First-principles data

orthorhombic strontium nickel oxide (Sr4NiO5) (space group Cmcm) by r2SCAN+U → cell volume per atom 15.9 Å³/atom